DFT results

Crystal & Symmetry & System & Theory & Remark & Result \\
\hline
CuInTe2 & I-42d & -1.5% biaxial strain in the (110) plane, other dimensions held & DFT-PBEsol & without LO-TO splitting & top zone-centre optical mode 194 cm⁻¹ \\
BeTe$_{2}$Zn & P$\bar{4}$m2 & - & DFT (r2SCAN) & - & directionally averaged lattice thermal conductivity κ$_{L}$ at 300 K 19.96 W/(m·K); κ$_{L}$ (⊥ c, 300 K) 21.06 W/(m·K); c-axis lattice thermal conductivity at 300 K 17.75 W/(m·K); directionally averaged lattice thermal conductivity at 300 K without isotope scattering 21.89 W/(m·K) \\
Pd2Ag2Al & Fmmm & - & r2SCAN-L & - & atomic volume 15.8 Å³ per atom \\
Hf$_{3}$S$_{8}$Sr$_{2}$ & C2/m & at 4 GPa & DFT (r2SCAN) & - & ε$_{s}$ 16.4 \\
ordered In$_{0.5}$Ga$_{0.5}$As$_{0.25}$Sb$_{0.25}$P$_{0.5}$ & Pm & - & DFT (r2SCAN) & - & ρ$_{calc}$ 5.087 g/cc; mean distance to the closest neighbouring atom 2.463 Å; a 6.816 Å; lattice parameter b 4.167 Å; length of lattice vector c 7.215 Å; conventional-cell β 90.18 degrees \\
CaCu2Ga3 & P6/mmm & - & DFT (LDA) & - & atomic volume 15.9 Å³ per atom \\
NiTiZr & P4/nmm & - & hybrid DFT (HSE06) & without LO-TO splitting & top zone-centre optical mode 312 cm⁻¹ \\
InGaAl4N3P3 & Cm & +1.5% uniaxial strain along [100] & SevenNet-l3i5 (machine-learned potential) & - & elastic strain energy 1.088 meV/atom; applied uniaxial stress (σ > 0 for tension) 1.476 GPa \\